{"compound": "Ta3Cr2", "space_group": "I4/mmm, No. 139", "method": "r2SCAN", "volume [Å³/atom]": 15.3}
{"compound": "ZrSi5CGe5", "space_group": "P3m1", "method": "LDA", "computed band gap [eV]": 0.00}
{"compound": "CsCl-type MnRh", "method": "BEEF-vdW", "formation energy [eV/atom]": -0.23}
{"compound": "Al7P2As3Bi2", "space_group": "R3m, No. 160", "method": "r2SCAN", "formation energy [eV/atom]": -0.40}